First-principles data

KRbFBr (space group Pmmm), external pressure of 3 GPa by DFT-LDA => mean atomic volume 22.6 Å3/atom
Hf3ZrS6Se2 (space group Pm), +4.5% biaxial strain in the (001) plane by PBE+D3(BJ) => hole effective mass (harmonic mean over directions) 0.639 m₀, E(ε) − E(0) 40.08 meV/atom, mean in-plane stress σ∥ (positive = tensile) 6.051 GPa
Ag3CuIn8 (space group C222) by DFT (PBE) => mean atomic volume 22.6 Å3/atom
Mg2ZnO3 (space group P3m1), -0.8% biaxial strain in the (0001) plane by r2SCAN meta-GGA => hole effective mass (harmonic mean over directions) 1.094 m₀, E(ε) − E(0) 0.917 meV/atom, mean in-plane stress σ∥ (positive = tensile) -1.560 GPa
WMoS2Se2 (space group P-6m2), uniaxially strained by -0.75% along [1-100] by DFT-LDA (remark: doubtful) => me* 0.48 m₀
V4ZnPbC2 (space group P-6m2) by MACE-MPA-0 (machine-learned potential) => lowest optical phonon frequency at Γ (imaginary shown as negative) 56.33 cm⁻¹
AuInSn3 (space group Cc) by DFT-LDA => computed bandgap 0.00 eV
ZnInGe (space group F-43m) by DFT (PBEsol) (remark: without LO-TO splitting) => highest phonon wavenumber at q = 0 (without LO–TO splitting) 140 cm⁻¹